Computed values

With r2SCAN+rVV10, we obtain for a shorted MFM stack of RhAl(110)/o-HfO2(001) (Pca21)/RhAl(110) (8 cation planes thick, CsCl-type RhAl strained to fit the film, abrupt single-domain model, polarization counted from cubic fluorite, polarized from bottom to top, with one O moved from the film's outermost layer into the electrode at the bottom interface, one per 79 Å², neutral cell) (remark: this method missed its lab check; an electrode reconstructed) an energy to move that O into the electrode of 2.06 eV.

With HSE06, we obtain for N on O's site next to a vacancy of O in hexagonal La2O3 [P-3m1] (charge 0, spin 1/2, on the O site with 6 La at a mean 2.73 Å and the O site with 4 La at a mean 2.39 Å, about Cs symmetry, nucleus: N with 4 La at 2.33 to 2.41 Å, part of the defect, 4.62 Å from the atom with the most spin) a principal ¹⁴N hyperfine value (smallest in size) of 0.48 MHz, a principal ¹⁴N hyperfine value (middle in size) of 0.59 MHz, a principal ¹⁴N hyperfine value (largest in size) of 1.51 MHz and a core-polarization part of the isotropic ¹⁴N hyperfine coupling of -0.10 MHz.

With r2SCAN ΔSCF, we obtain for Pt on Si's site next to Zn on Si's site in diamond cubic Si [Fd-3m] (charge 0, atom: Zn with 3 Si at 2.35 Å and 1 Pt at 2.48 Å, part of the defect) (remark: such values missed their lab check, which had only other elements; one k-point can split like atoms by about 0.3 eV) a core-level Zn 2p binding-energy shift (relative to Zn on Si's site at charge -2) of 1.25 eV, an initial-state part of the Zn 2p shift (relative to Zn on Si's site at charge -2) of 1.19 eV and a final-state (screening) part of the Zn 2p shift (relative to Zn on Si's site at charge -2) of 0.06 eV.

Calculations on N on O's site next to a vacancy of Al in θ-Al2O3 [C2/m] (charge 0, spin 1, on the Al site with 4 O at a mean 1.77 Å and the O site with 3 Al at a mean 1.83 Å, about Cs symmetry, nucleus: Al with 4 O at 1.76 to 1.84 Å and 1 N at 2.30 Å, 2.3 Å from the atom with the most spin, mean of 2 alike) with DD-PBE0 on HSE06 geometries yield a quadrupole coupling eQVzz/h of ²⁷Al of 6.70 MHz and a net spin on the atom (in its Voronoi cell) of 0.011 electrons.

With PBE0-D3(BJ)//ωB97X-D3(BJ), we obtain for the gas-phase proton-transfer reaction Hf(CH3O)4 + HBr → Hf(CH3O)3Br + CH3OH (remark: the same calculation in ωB97M-V missed its lab check on transition metals' reaction enthalpies) a reaction enthalpy at 298 K of -42.9 kJ/mol.

With ωB97M-V/SMD//B3LYP-D4, we obtain for the second transition state in the aqueous cleavage of the Ge-O bond of Ge(GeH3)2(OH)-OGeH3 (a cluster model of germanium's native oxide) by F⁻ (3 further explicit waters, etchant at 1 mol/L, associative path; at this point: Ge-O breaks and H transfer) a Ge-O Wiberg bond order (bond to the leaving group) of 0.26, an intrinsic atomic orbital charge on the central Ge of 0.96 e and an intrinsic atomic orbital charge on the leaving O of -0.88 e.

With r2SCAN+rVV10, we obtain for the etch step (*Ge)2(*GeCl)SiCl + Cl(g) → (*Ge)2SiCl2 + *GeCl• (Cl• breaking the Si-Ge dimer bond, from the Si side) on Si0.5Ge0.5(100)-(2×1), with one Cl on each dimer atom (at a site where one Si atom starts bonded to Cl at 2.04, Ge at 2.38, Ge at 2.39, Ge at 2.46 Å, 1.22 nm² cell) (remark: not checked against measurements; one random arrangement of the alloy; without the halogen atom's spin-orbit coupling) an adsorption energy before reaction (negative if bound) of -0.26 eV and a reaction energy (from the separated reactants to the product) of -1.91 eV.

With r2SCAN on r2SCAN+rVV10 geometries, we obtain for the reaction Ti-O + H2S → Ti-SH + H-O of one molecule with one Ti-O bond in amorphous TiO2 (at one 1.96 Å bond picked as typical, with the attacked Ti bonded to 6 O, and the leaving O to 3 Ti at angles of 99° and 102° to the bond) (remark: not checked against measurements; a learned potential made the glass; other bonds change too; the search is unsure in glasses with a metal) an energy of the molecule beside the bond before it reacts (relative to the free gas and the empty glass) of 2.96 eV.

Calculations on an O atom (bonded to 4 Zn; 3.91 Å from the defect) at interstitial H (charge +1; as a hydroxyl; nearest metals Zn at 2.5 Å, Zn at 2.5 Å, Ga at 2.7 Å, Zn at 2.9 Å and Zn at 3.3 Å) in amorphous oxide of Ga and Zn in the atomic ratio 1:5 with r2SCAN (remark: such values missed their lab check; a learned potential made the glass) yield a quadrupole coupling C_Q of ¹⁷O of 2.36 MHz and a field-gradient asymmetry η of 0.44.

With r2SCAN+rVV10//rev-vdW-DF2, we obtain for the dissociation of adsorbed CH2CHCH into adsorbed CHCHCH and H on Rh(100) (remark: not checked against measurements) a reaction energy (each species adsorbed separately) of -0.28 eV.

With RPBE, we obtain for interstitial B at the Al3Sc(111)/N-terminated WC-type TaN(0001) interface (one solute atom per 0.87 nm², matched at 1:4 surface cells, rotated by 0°, TaN strained by -1.6% and -1.6%) (remark: not checked against measurements; an idealized interface, with no sites tried inside the TaN) a segregation energy from an interstitial site in bulk Al3Sc (negative if bound) (most stable site) of -0.03 eV.

With CCSD(T)//ωB97X-D3(BJ), we obtain for the gas-phase proton-transfer reaction MoO2(OH)Br + H2O → MoO2(OH)2 + HBr (remark: the same calculation in ωB97M-V missed its lab check on activation energies; its basis overbinds saddles with such heavy atoms, so the barrier is probably too low) an activation enthalpy at 298 K (from separated reactants, singlet path) of 47.3 kJ/mol.